| crystal | symmetry | functional | remark | result |
|---|---|---|---|---|
| Mo2Se2Te4W | P3m1 | HSE06 with spin–orbit coupling | - | Seebeck coefficient S of the undoped material at 600 K -356 μV K⁻¹; Seebeck coefficient S of the undoped material at 900 K -282 μV K⁻¹ |
| Zr2Ni2AlBi | I-42d | HSE06 with spin–orbit coupling | - | Seebeck coefficient S of the undoped material at 600 K -350 μV K⁻¹; Seebeck coefficient S of the undoped material at 900 K -278 μV K⁻¹ |
| As4Se7Sn | P-3m1 | r2SCAN with spin–orbit coupling | The undoped crystal's own electrons and holes change the coefficient by 10 μV/K or more up to 10¹⁸ per cm³ at 300 K, up to 10¹⁹ at 600 K and up to 10²⁰ at 900 K, and the second set's often at heavier doping and lower temperature too. Those values, of which some even have their sign reversed, hang on the gap, and on giving electrons and holes the same relaxation time. r2SCAN usually makes a gap too narrow. HSE06 gives these bands a gap of 0.42 eV | Seebeck coefficient Sa of the undoped material at 300 K -206 μV K⁻¹; Seebeck coefficient Sa of the undoped material at 600 K -117 μV K⁻¹; Seebeck coefficient Sa of the undoped material at 900 K -91 μV K⁻¹ |
| La4O7Pd | C2/m | r2SCAN with spin–orbit coupling | The undoped crystal's own electrons and holes change the coefficient by 10 μV/K or more up to 10¹⁸ per cm³ at 600 K and up to 10²⁰ at 900 K, and the second set's often at heavier doping and lower temperature too. Those values, of which some even have their sign reversed, hang on the gap, and on giving electrons and holes the same relaxation time. r2SCAN usually makes a gap too narrow. HSE06 gives these bands a gap of 2.17 eV | thermoelectric power of the undoped crystal along its lowest-resistivity direction at 600 K -436 μV K⁻¹; thermoelectric power of the undoped crystal along its lowest-resistivity direction at 900 K -331 μV K⁻¹; thermopower S at 600 K (undoped, direction of second-highest electrical conductivity) -538 μV K⁻¹; thermopower S at 900 K (undoped, direction of second-highest electrical conductivity) -360 μV K⁻¹; intrinsic S at T = 600 K along the principal axis with the smallest σ 70 μV K⁻¹; intrinsic S at T = 900 K along the principal axis with the smallest σ 95 μV K⁻¹ |